| formula | case | theory | remark | result |
|---|---|---|---|---|
| hydroxylated α-cristobalite SiO₂(101) (single silanols, 4.9 OH/nm²) | reaction O-SiMe(OMe)2* + H2O → O-SiMe(OH)(OMe)* + MeOH (co-reactant's ligand exchange; following O-H* + SiMe(OMe)3 → O-SiMe(OMe)2* + MeOH; the grafted Si is bonded to one O of the surface), A_cell = 1.63 nm² | RPBE//r2SCAN+rVV10 | r2SCAN+rVV10 missed its lab check on barriers; a higher saddle may lie on the way | activation energy E_a measured from the adsorbed state 1.50 eV; saddle-point energy relative to the reactant asymptote 1.16 eV; E_a,rev (from adsorbed products) 1.45 eV |
| a-Si₃N₄ (NH₂ areal density = 4.3 nm⁻², NH areal density = 4.3 nm⁻²) | etch step (*N)Si(OH)3 + H2O(g) → *NH + Si(OH)4(g) (H2O breaking the last Si-N back bond; once the site has reacted with 2 H2O), Si center with bond distances of 1.62, 1.64 and 1.64 Å to O and 1.75 Å to N before reaction, 1.75 Å bond cleaved, 1.16 nm² simulation cell | HSE06-D3(BJ)//r2SCAN+rVV10 with a ωB97M-V cluster correction | r2SCAN+rVV10 missed its lab check on barriers; its edge-sharing tetrahedra may be unusually reactive; one patch of a glass that a learned potential made; one site of one small amorphous model; the surface is metastable, as it has a lower form | E_a (from the adsorbed state) 1.82 eV |
| H-terminated Ge(110) except at the reaction site | reaction BCl3(g) → BCl2* + Cl* (dissociative adsorption) at two bonded surface atoms (bare Ge and bare Ge), in-plane supercell area 1.36 nm² | HSE06-D3(BJ)//r2SCAN+rVV10 | r2SCAN+rVV10 missed its lab check on barriers; a barrierless path may exist | E_a from the adsorbed state 0.07 eV; ΔE_TS with reactants at infinite separation as reference -0.40 eV; activation energy for the back reaction 1.22 eV; ΔE‡_overall, largest rise from any state to a subsequent one 0.07 eV |
| adsorbate-free Si(001)-(2 × 1) | reaction Al(CH3)3(g) → Al(CH3)2* + CH3* (dissociative adsorption; the two halves go to neighbouring atoms of two dimers in one row) at whichever two nearby dimer atoms give the lowest path (bare Si and bare Si), A_cell = 2.36 nm² | r2SCAN+rVV10 | this method missed its lab check on barriers; a state with two lone dangling bonds may have a lower, spin-polarized form; no saddle was found; the barrier from the intact adsorbed state is unknown | energy barrier from the path's initial state 0.00 eV |